isolated system of one neutral chromium atom and one neutral molybdenum atom, lowest state found, impact parameter b = 0, vs. Ecm / scalar-relativistic MP2 (remark: not checked against measurements) / distance of closest approach at 100 eV: 0.983 Å / distance of closest approach at 300 eV: 0.793 Å / distance of closest approach at 3000 eV: 0.4077 Å
an isolated pair of neutral Cu and As atoms, lowest electronic state found, head-on collision, by centre-of-mass energy / scalar-relativistic Hartree-Fock (remark: not checked against measurements) / distance of closest approach at 1000 eV: 0.569 Å / distance of closest approach at 3000 eV: 0.396 Å